Formula; Symmetry; Case; Theory; Remark; Highest optical phonon frequency at Γ [cm^-1]
TiV2Ru; F-43m; at 9 GPa; DFT-r2SCAN; without LO-TO splitting; 303